Computed values

amorphous SiO2 surface with 4.1 OH groups per nm², band of the symmetric C-H stretch of CH2 bonded to two C (mixed with the symmetric C-H stretch of CH3 bonded to C; one mode per cell) at the reacting site before the step O-H* + O-Si(nPr)Cl2* → (O)2Si(nPr)Cl* + HCl (earlier: Si(nPr)Cl3 binds at O-H and loses Cl as HCl), A_cell = 1.5 nm²
functional: PBEsol
remark: not checked against measurements; one small patch, and a learned potential made the glass
out-of-plane IR intensity per cell: 0.7 km/mol

2×1-reconstructed (100) face of silicon with one hydrogen atom chemisorbed on every dimer atom, band of the bend of CH bonded to two C (the 5th highest in wavenumber of 7 such; 2 modes per cell) at the reacting site after the step Si-H* + CoCp2 → Si-C5H5* + CoH(C5H5), A_cell = 1.2 nm²
functional: PBEsol
remark: not checked against measurements; the product may have lower forms
out-of-plane IR intensity per cell: 7.0 km/mol

hydroxylated m-HfO2(-111) surface (OH coverage: 2.3 nm⁻² terminal, 2.3 nm⁻² bridging), band of the rock of CH3 bonded to Si (the 3rd highest in wavenumber of 3 such; one mode per cell) at the reacting site after the step O-H* + SiMe3Cl → O-SiMe3* + HCl, A_cell = 1.3 nm²
functional: PBEsol
remark: not checked against measurements; the product may have lower forms; rough, from few k-points
IR intensity per cell summed over both in-plane directions: 0.6 km/mol

amorphous Si3N4 with 4.3 NH2 and 4.3 NH per nm², band of the symmetric N-H stretch of NH2 bonded to Si (2 modes per cell) at the reacting site before the step N-H* + HfCl4 → N-HfCl3* + HCl, 1.2 nm² cell
functional: r²SCAN+rVV10
remark: not checked against measurements; one small patch, and a learned potential made the glass
out-of-plane IR intensity per cell: 4.8 km/mol

amorphous InGaZnO4 surface with 6.9 OH groups per nm², band of the O-H stretch of hydrogen-bonded OH bonded to two Zn (one mode per cell) at the reacting site after the step O-SiH3* + H2O → O-SiH2(OH)* + H2 (earlier: SiH3(NiPr2) binds at O-H and loses NiPr2 as HNiPr2), A_cell = 1.2 nm²
functional: PBEsol
remark: not checked against measurements; one small patch, and a learned potential made the glass; the product may have lower forms; rough, from few k-points
IR intensity per cell summed over both in-plane directions: 630 km/mol